Computed values

Within DFT-PBE, the (110) face of zinc blende indium monoantimonide in F$\bar{4}$3m (t$_{film}$ = 18.8 Å) is found to have an ionization potential (IP) of 4.5 eV. As measured, it has an ionisation energy of 4.77 eV (single crystal, (110) face, photoelectric threshold). A 2D sheet of WNbSe$_{4}$ in Cm (1-layer) was studied in vdW-DF-cx, where its E$_{vac}$ − E$_{F}$ equals 5.5 eV. A neutral missing indium atom in Heusler InAg$_{2}$Li (32-atom simulation cell) was studied in DFT-r2SCAN, where its mean density of states in a window of roughly ±0.4 eV centred on E$_{F}$ equals 0.277 states/eV per atom. The (001) face of RuWO$_{4}$ in P$\bar{4}$2$_{1}$m (t$_{film}$ = 5.7 Å) was studied in DFT-r2SCAN, where its ionization potential (IP) equals 5.7 eV.